monoclinic ZrO2 (space group P21/c), C on O's site next to Ge on Zr's site, charge +1, spin 1/2, on the O site with 4 Zr at a mean 2.21 Å, about C1 symmetry, nucleus: Zr with 7 O at 2.02 to 2.33 Å, 3.24 Å from the atom with the most spin by r²SCAN on HSE06 geometries (remark: this charge is never the stable one; the isotropic part is numerically unsure by about 3 MHz; the isotropic part lacks core polarization; in a test radical the isotropic part was over 25% off the all-electron value) → a_iso(⁹¹Zr) -7.87 MHz
ordered Hf₀.₅Zr₀.₅O₂ (space group Pc), pair made of Y incorporated on the Hf sublattice and the H interstitial, polar orthorhombic phase, Hf and Zr in alternate (001) planes, charge -1, spin 1/2, about C1 symmetry, nucleus: Zr with 7 O at 2.03 to 2.30 Å, 3.55 Å from the atom with the most spin by PBEsol on HSE06 geometries (remark: hardly checked against measurements for such a metal; this charge is never the stable one; much of the isotropic part may be the PAW potential's error; the isotropic part is numerically unsure by about 3 MHz; the orbital term is left out, and may be large; the isotropic part lacks core polarization) → a_iso(⁹¹Zr) -10.8 MHz